Computed values

Compound  System  Theory  Remark  Result
N(CH₃)₂ adlayer on Si-terminated Mo₅Si₃(110)  1.01 nm² of surface per periodic cell  optB88-vdW//rev-vdW-DF2  not checked against measurements; the surface itself rearranges; a forced packing, past saturation  mean formation energy per adsorbate (8.0 per nm², against CH4(g), NH3(g) and H2(g)) 2.78 eV
an adlayer of atomic Cl on Al-terminated Al3Ti(110)  1.4 nm² cell  RPBE//rev-vdW-DF2  not checked against measurements  mean formation energy per adsorbate (0.7 per nm², against Cl2(g)) -2.04 eV; mean formation energy per adsorbate (2.9 per nm², against Cl2(g)) -2.03 eV; mean formation energy per adsorbate (4.3 per nm², against Cl2(g)) -2.03 eV
SiF-covered Si-terminated C54-TiSi₂(111)  1.36 nm² of surface per periodic cell  r2SCAN+rVV10//rev-vdW-DF2  not checked against measurements; the surface itself rearranges; lies above a mixture of thinner and denser layers in rev-vdW-DF2  mean formation energy per adsorbate (2.9 per nm², against HF(g), SiH4(g) and H2(g)) -1.40 eV; mean formation energy per adsorbate (10.3 per nm², against HF(g), SiH4(g) and H2(g)) -1.37 eV
adlayer of RuCp on Ru(10-15)  1.69 nm² of surface per periodic cell  optB88-vdW//rev-vdW-DF2  not checked against measurements  mean formation energy per adsorbate (0.6 per nm², against Ru(s), CH4(g) and H2(g)) 3.85 eV; mean formation energy per adsorbate (1.2 per nm², against Ru(s), CH4(g) and H2(g)) 3.90 eV; mean formation energy per adsorbate (1.8 per nm², against Ru(s), CH4(g) and H2(g)) 3.99 eV; mean formation energy per adsorbate (2.4 per nm², against Ru(s), CH4(g) and H2(g)) 4.05 eV; mean formation energy per adsorbate (3.0 per nm², against Ru(s), CH4(g) and H2(g)) 4.34 eV; mean formation energy per adsorbate (3.5 per nm², against Ru(s), CH4(g) and H2(g)) 4.52 eV
acac adlayer on mixed Al/Co-terminated CoAl(110)  0.91 nm² cell, acac: acetylacetonate  RPBE//rev-vdW-DF2  not checked against measurements  mean formation energy per adsorbate (1.1 per nm², against CH4(g), H2O(g) and H2(g)) 6.08 eV
Al adatom layer on Al-terminated Al₃Ta(110)  1.4 nm² of surface per periodic cell  r2SCAN+rVV10//rev-vdW-DF2  not checked against measurements; lies above a mixture of thinner and denser layers in rev-vdW-DF2  mean formation energy per adsorbate (2.2 per nm², against Al(s)) 0.30 eV; mean formation energy per adsorbate (4.3 per nm², against Al(s)) 0.20 eV; mean formation energy per adsorbate (6.5 per nm², against Al(s)) 0.17 eV; mean formation energy per adsorbate (8.6 per nm², against Al(s)) 0.09 eV; mean formation energy per adsorbate (10.8 per nm², against Al(s)) 0.11 eV; mean formation energy per adsorbate (12.9 per nm², against Al(s)) 0.10 eV
(110) facet of CsCl-type RuSi, Ru/Si-terminated, with adsorbed SiF  0.97 nm² of surface per periodic cell  r2SCAN+rVV10//rev-vdW-DF2  not checked against measurements; lies above a mixture of thinner and denser layers in rev-vdW-DF2  mean formation energy per adsorbate (6.2 per nm², against HF(g), SiH4(g) and H2(g)) -1.76 eV
Al(CH₃)/Cu(111)  0.9 nm² of surface per periodic cell  rev-vdW-DF2  not checked against measurements; lies above a mixture of thinner and denser layers in rev-vdW-DF2  mean formation energy per adsorbate (3.3 per nm², against Al(s), CH4(g) and H2(g)) -0.12 eV; mean formation energy per adsorbate (11.1 per nm², against Al(s), CH4(g) and H2(g)) 0.41 eV
Cl adlayer on the mixed Ni/Si-terminated NiSi(111) surface  1.16 nm² of surface per periodic cell  optB88-vdW//rev-vdW-DF2  not checked against measurements; the surface itself rearranges; may be far too high, as forms that rebuild the surface were set aside  mean formation energy per adsorbate (12.1 per nm², against Cl2(g)) -1.41 eV
OH/Mo(110)  1.12 nm² of surface per periodic cell  optB88-vdW//rev-vdW-DF2  at best metastable in rev-vdW-DF2  mean formation energy per adsorbate (15.2 per nm², against H2O(g) and H2(g)) -1.13 eV
N(CH₃)₂* adlayer on hexagonal MoSi₂(101̄1) (Si termination)  1.07 nm² of surface per periodic cell  optB88-vdW//rev-vdW-DF2  not checked against measurements; the surface itself rearranges  mean formation energy per adsorbate (3.7 per nm², against CH4(g), NH3(g) and H2(g)) 1.02 eV; mean formation energy per adsorbate (4.7 per nm², against CH4(g), NH3(g) and H2(g)) 1.12 eV; mean formation energy per adsorbate (5.6 per nm², against CH4(g), NH3(g) and H2(g)) 1.31 eV; mean formation energy per adsorbate (6.6 per nm², against CH4(g), NH3(g) and H2(g)) 1.72 eV
SiCl/Rh(211)  1.07 nm² of surface per periodic cell  r2SCAN+rVV10//rev-vdW-DF2  the surface itself rearranges; at best metastable in rev-vdW-DF2; a forced packing, past saturation; the slab's lower magnetic state isn't used  mean formation energy per adsorbate (13.1 per nm², against SiH4(g), HCl(g) and H2(g)) -2.05 eV
CH₂CHCH₂ adlayer on Si-terminated CoSi₂(111)  1.12 nm² of surface per periodic cell  rev-vdW-DF2  not checked against measurements; the surface itself rearranges; a forced packing, past saturation  mean formation energy per adsorbate (9.0 per nm², against CH4(g) and H2(g)) 3.68 eV
adlayer of EtCp on Al/Ni-terminated NiAl(110)  1.64 nm² of surface per periodic cell  RPBE//rev-vdW-DF2  not checked against measurements  mean formation energy per adsorbate (0.6 per nm², against CH4(g) and H2(g)) 8.72 eV; mean formation energy per adsorbate (1.2 per nm², against CH4(g) and H2(g)) 8.85 eV; mean formation energy per adsorbate (1.8 per nm², against CH4(g) and H2(g)) 8.79 eV; mean formation energy per adsorbate (2.4 per nm², against CH4(g) and H2(g)) 8.90 eV; mean formation energy per adsorbate (4.3 per nm², against CH4(g) and H2(g)) 9.21 eV
adsorbed Cp layer on the Si-terminated NbSi₂(101̄2) surface  1.53 nm² of surface per periodic cell  RPBE//rev-vdW-DF2  not checked against measurements  mean formation energy per adsorbate (0.7 per nm², against CH4(g) and H2(g)) 6.54 eV; mean formation energy per adsorbate (1.3 per nm², against CH4(g) and H2(g)) 6.65 eV; mean formation energy per adsorbate (2.0 per nm², against CH4(g) and H2(g)) 6.81 eV; mean formation energy per adsorbate (2.6 per nm², against CH4(g) and H2(g)) 6.87 eV; mean formation energy per adsorbate (3.3 per nm², against CH4(g) and H2(g)) 6.99 eV; mean formation energy per adsorbate (3.9 per nm², against CH4(g) and H2(g)) 7.11 eV
layer of adsorbed NH on β-Mo₂N(001) with mixed Mo/N termination  1.08 nm² of surface per periodic cell  RPBE//rev-vdW-DF2  not checked against measurements  mean formation energy per adsorbate (0.9 per nm², against NH3(g) and H2(g)) -0.29 eV; mean formation energy per adsorbate (3.7 per nm², against NH3(g) and H2(g)) -0.10 eV; mean formation energy per adsorbate (5.6 per nm², against NH3(g) and H2(g)) 0.23 eV; mean formation energy per adsorbate (6.5 per nm², against NH3(g) and H2(g)) 0.30 eV; mean formation energy per adsorbate (16.7 per nm², against NH3(g) and H2(g)) 1.07 eV
adlayer of IrCp on Ir(211)  1.09 nm² of surface per periodic cell  r2SCAN+rVV10//rev-vdW-DF2  not checked against measurements  mean formation energy per adsorbate (0.9 per nm², against Ir(s), CH4(g) and H2(g)) 4.15 eV; mean formation energy per adsorbate (1.8 per nm², against Ir(s), CH4(g) and H2(g)) 4.23 eV; mean formation energy per adsorbate (2.7 per nm², against Ir(s), CH4(g) and H2(g)) 4.44 eV; mean formation energy per adsorbate (3.7 per nm², against Ir(s), CH4(g) and H2(g)) 5.05 eV
CH₃C/Pt(111)  1.29 nm² of surface per periodic cell  RPBE//rev-vdW-DF2  -  mean formation energy per adsorbate (9.3 per nm², against CH4(g) and H2(g)) 2.68 eV; mean formation energy per adsorbate (10.1 per nm², against CH4(g) and H2(g)) 2.86 eV; mean formation energy per adsorbate (10.9 per nm², against CH4(g) and H2(g)) 3.04 eV
adlayer of MeCp on Al/Sc-terminated Al3Sc(111)  1.16 nm² of surface per periodic cell  optB88-vdW//rev-vdW-DF2  not checked against measurements  mean formation energy per adsorbate (0.9 per nm², against CH4(g) and H2(g)) 4.81 eV; mean formation energy per adsorbate (1.7 per nm², against CH4(g) and H2(g)) 4.87 eV; mean formation energy per adsorbate (2.6 per nm², against CH4(g) and H2(g)) 4.99 eV
layer of atomic chlorine adsorbed on the nitrogen-terminated (101̄1) face of ε-TaN  1.12 nm² of surface per periodic cell  optB88-vdW//rev-vdW-DF2  not checked against measurements; the surface itself rearranges  mean formation energy per adsorbate (10.7 per nm², against Cl2(g)) -2.18 eV; mean formation energy per adsorbate (12.5 per nm², against Cl2(g)) -1.83 eV
CN adlayer on Si-terminated TaSi₂(101̄2)  1.53 nm² of surface per periodic cell  r2SCAN+rVV10//rev-vdW-DF2  not checked against measurements; the surface itself rearranges  mean formation energy per adsorbate (5.2 per nm², against CH4(g), NH3(g) and H2(g)) 2.42 eV
C adlayer on the mixed Si/Ti-terminated Ti₅Si₃(0001) surface  1.44 nm² of surface per periodic cell  rev-vdW-DF2  not checked against measurements; the surface itself rearranges; lies above a mixture of thinner and denser layers in rev-vdW-DF2; the program warned about an electronic state  mean formation energy per adsorbate (12.5 per nm², against CH4(g) and H2(g)) 1.27 eV
P adlayer on the mixed Al/Rh-terminated RhAl(110) surface  1.01 nm² of surface per periodic cell  r2SCAN+rVV10//rev-vdW-DF2  not checked against measurements  mean formation energy per adsorbate (13.8 per nm², against PH3(g) and H2(g)) -0.65 eV; mean formation energy per adsorbate (14.8 per nm², against PH3(g) and H2(g)) -0.57 eV; mean formation energy per adsorbate (15.8 per nm², against PH3(g) and H2(g)) -0.49 eV
IrSi(011) (Si termination, axes b < a < c) with a SiF adlayer  1.57 nm² of surface per periodic cell  r2SCAN+rVV10//rev-vdW-DF2  not checked against measurements  mean formation energy per adsorbate (0.6 per nm², against HF(g), SiH4(g) and H2(g)) -2.27 eV; mean formation energy per adsorbate (2.5 per nm², against HF(g), SiH4(g) and H2(g)) -2.62 eV; mean formation energy per adsorbate (5.1 per nm², against HF(g), SiH4(g) and H2(g)) -2.49 eV; mean formation energy per adsorbate (5.7 per nm², against HF(g), SiH4(g) and H2(g)) -2.38 eV; mean formation energy per adsorbate (6.4 per nm², against HF(g), SiH4(g) and H2(g)) -2.25 eV; mean formation energy per adsorbate (7.6 per nm², against HF(g), SiH4(g) and H2(g)) -2.08 eV